DFT results

Crystal	Space group	System	Method	Result
HfZr2SnSe8	C2/m	ultrathin sheet, 2 layers	LDA	vacuum work function 5.87 eV
HfVN2	P-6m2	-	GGA-PBE	V/N 10.2 A^3/atom